First-principles data

| crystal | space group | case | functional | result |
|---|---|---|---|---|
| IrNi7Si8 | Cm | +2% biaxial strain in the (001) plane | PBEsol | longest distance from Ir to its first shell of neighbours 2.762 Å; strain normal to the (001) plane -2.008 % |
| WRuIr2O8 (tungsten ruthenium iridium oxide) | Cmmm | ε_biax = -2% in the (100) plane | PBE | longest distance from Ir to its first shell of neighbours 2.024 Å; strain normal to the (100) plane 1.119 % |